Computed values

At the r2SCAN+rVV10 level, a single Pd adatom on bare GaAs(110) shows a shortest interatomic distance to Ga at the top of the lowest hopping barrier of 2.43 Å, a saddle-point height over the outermost atom of the clean surface, lowest-energy hopping path of -0.24 Å, a Bader charge at the transition state of the lowest-barrier hop of -0.23 e and an abs(μ$_{spin}$) on the adatom (Hirshfeld, easiest-hop saddle) of 0.00 μ_B.